Computed values

- As4 Ge1 Hg2 Sn1 (space group I-4), (123) face: r2SCAN+rVV10 surface energy 0.66 J/m2
- Cd1 F16 Mg3 V4 (space group Immm): r2SCAN+U bulk modulus 102 GPa
- As4 Cu4 S3 Se1 Si4 (space group R3m): HSE06 calculated band gap 0.89 eV
- Bi1 Ge1 Te3 Tl1 (space group P-3m1): r2SCAN+rVV10 formation energy -0.18 eV/atom
- Ga1 Gd1 Hf3 N3 Y1 (space group C2/m), (101) face: r²SCAN work function 3.46 eV
- Bi1 Ge3 Te4 (space group Pm), (100) face: optB86b-vdW surface energy 0.31 J/m2
- Al4 Ni5 Se12 (space group P2/m): r2SCAN+rVV10 density 5.20 g/cm³, cohesive energy 4.04 eV/atom, states at Fermi level 0.155 per eV per atom
- Te4 V3 (space group C2/m), (101) face, slab: large: r²SCAN adsorption energy of H by r2SCAN 0.63 eV
- Ba3 Nb32 O56 V1 (space group P1): r²SCAN volume 12.5 Å³/atom
- Au14 In3 Li1 Zn10 (space group P6<sub>3</sub>/mmc): r²SCAN formation energy -0.24 eV/atom
- Ga3 Li1 Ni8 O16 (space group Pm): r2SCAN+U formation energy -1.40 eV/atom
- Cu6 F24 Li1 Tl8 Y1 (space group Pm-3): r²SCAN volume 14.6 Å³/atom
- Pb2InTe2Br (space group Immm): r2SCAN+rVV10 bulk modulus 32 GPa
- As1 Mg3 P1 (space group P3m1): r2SCAN+rVV10 magnetic moment 0.00 μB/atom
- SrSc2RuGe (space group P4/nmm): r²SCAN volume 23.0 Å³/atom
- InGa7O12 (space group P-1), start: r²SCAN: GW (G0W0@r2SCAN) calculated band gap 4.69 eV
- BaCu2SnS4 (space group Ama2): r²SCAN density 4.52 g/cm³, cohesive energy 4.08 eV/atom [measured: BaCu2SnS4 (trigonal, P31): density 4.582 g/cm³ (X-ray density from lattice parameters)]
- O3 Ta1 V1 (space group R3c), (0001) face: r²SCAN surface energy 1.32 J/m2
- Ge2 Mo5 Pt1 (space group I4/mcm), (211) face: r²SCAN surface energy 2.17 J/m2
- Li1 O8 Pa3 (space group I4/mmm): r²SCAN magnetic moment 0.00 μB/atom
- Co1 Ga2 Nb9 O48 Sc9 Ta3 (space group P2): r²SCAN density 5.60 g/cm³, energy above competing phases 15 meV/atom, cohesive energy 6.83 eV/atom
- Na1 Ta1 Te2 (space group P6<sub>3</sub>/mmc): r2SCAN+rVV10 magnetic moment 0.00 μB/atom
- Al2 I3 Li4 Sb1 Te2 (space group P-4m2): a fit to the RPA's screening (on r2SCAN's bands) inverse range of the screening 1.10 Å⁻¹
- Al1 As2 In1 (space group Pna2<sub>1</sub>): HSE06 formation energy -0.47 eV/atom